DFT results

| Formula | Space group | Functional | Remark | Result |
|---|---|---|---|---|
| MgCu3B | Pm-3m | MACE-MPA-0 (machine-learned potential) | - | formation energy from the elements 0.06 eV atom⁻¹ |
| AlOZr$_{6}$ | R-3 | DFT-PBEsol | without LO-TO splitting | top zone-centre optical mode 461 cm^-1 |